When the reaction 5 TiI₄(g) + 23 SiCl₄(g) + 16 H₂(g) → Ti₅Si₃(s) + 20 SiCl₃I(g) + 32 HCl(g) is calculated with optB88-vdW//rev-vdW-DF2 (remark: this method missed its lab check, putting depositions too far uphill), the ZPE-uncorrected reaction energy (electronic energies only) is 30.51 eV, the ΔG at 200 °C with each gas at 1 bar is 23.32 eV, the ΔG at 300 °C with each gas at 1 bar is 21.80 eV and the ΔG at 400 °C with each gas at 1 bar is 20.31 eV.
When the reaction Cu(acac)2(g) + 4 AlCl3(g) → Cu(s) + 4 AlCl(g) + 3 C2H2(g) + 4 CO(g) + 8 HCl(g) (acac: acetylacetonate) is calculated with rev-vdW-DF2 (remark: this method missed its lab check, putting depositions too far uphill), the ZPE-uncorrected reaction energy (electronic energies only) is 26.22 eV, the ΔG at 200 °C with each gas at 1 bar is 14.82 eV, the ΔG at 300 °C with each gas at 1 bar is 12.76 eV and the ΔG at 400 °C with each gas at 1 bar is 10.69 eV.
When the reaction Co(acac)2(g) + 4 Zn(C2H5)2(g) → Co(s) + 4 Zn(g) + 2 CH3CCH(g) + 8 C2H4(g) + 4 CO(g) + 7 H2(g) (acac: acetylacetonate) is calculated with RPBE//rev-vdW-DF2 (remark: this method missed its lab check, putting depositions too far uphill), the ZPE-uncorrected reaction energy (electronic energies only) is 14.99 eV, the ΔG at 200 °C with each gas at 1 bar is -0.16 eV, the ΔG at 300 °C with each gas at 1 bar is -2.86 eV and the ΔG at 400 °C with each gas at 1 bar is -5.54 eV.
When the overall reaction MoF₆(g) + 2 Al(CH₃)₃(g) → Mo(s) + 2 AlF₃(g) + 3 C₂H₆(g) is calculated with RPBE//rev-vdW-DF2 (remark: this method missed its lab check, putting depositions too far uphill), the ZPE-uncorrected reaction energy (electronic energies only) is -7.62 eV, the ΔG at 200 °C with each gas at 1 bar is -8.18 eV, the ΔG at 300 °C with each gas at 1 bar is -8.34 eV and the ΔG at 400 °C with each gas at 1 bar is -8.48 eV.
We ran optB88-vdW//rev-vdW-DF2 on the reaction Ni(iPr-dad)2(g) + 9 HCHO(g) → Ni(s) + 7 CH3CCH(g) + 4 HCN(g) + 9 H2O(g) (iPr-dad: 1,4-diisopropyl-1,4-diazabutadiene) (remark: this method missed its lab check, putting depositions too far uphill) and found that its ZPE-uncorrected reaction energy (electronic energies only) is 10.00 eV, its ΔG at 200 °C with each gas at 1 bar is 1.28 eV, its ΔG at 300 °C with each gas at 1 bar is -0.42 eV and its ΔG at 400 °C with each gas at 1 bar is -2.11 eV.
We ran r²SCAN+rVV10//rev-vdW-DF2 on the reaction Ni(iPr-dad)2(g) + 1/2 [Al(N(CH3)2)3]2(g) → NiAl(s) + 2 iPr-dad(g) + 3/2 HN(CH3)2(g) + 3/2 CH3NCH2(g) (iPr-dad: 1,4-diisopropyl-1,4-diazabutadiene) (remark: this method missed its lab check, putting depositions too far uphill) and found that its ZPE-uncorrected reaction energy (electronic energies only) is 3.33 eV, its ΔG at 200 °C with each gas at 1 bar is -0.04 eV, its ΔG at 300 °C with each gas at 1 bar is -0.69 eV and its ΔG at 400 °C with each gas at 1 bar is -1.33 eV.
When the reaction Zr(N(CH3)2)3Cp(g) + 2/3 Si3H8(g) → ZrSi2(s) + 3 CH3NCH2(g) + 5/2 C2H4(g) + 5/3 H2(g) is calculated with rev-vdW-DF2 (remark: this method missed its lab check, putting depositions too far uphill), the ZPE-uncorrected reaction energy (electronic energies only) is 3.51 eV, the ΔG at 200 °C with each gas at 1 bar is -0.45 eV, the ΔG at 300 °C with each gas at 1 bar is -1.21 eV and the ΔG at 400 °C with each gas at 1 bar is -1.97 eV.
We ran r²SCAN+rVV10//rev-vdW-DF2 on the overall reaction 5 MoOCl₄(g) + 32 SiHCl₃(g) → Mo₅Si₃(s) + 29 SiCl₄(g) + 11 H₂(g) + 5 H₂O(g) (remark: this method missed its lab check, putting depositions too far uphill) and found that its ZPE-uncorrected reaction energy (electronic energies only) is -15.60 eV, its ΔG at 200 °C with each gas at 1 bar is -17.12 eV, its ΔG at 300 °C with each gas at 1 bar is -17.49 eV and its ΔG at 400 °C with each gas at 1 bar is -17.85 eV.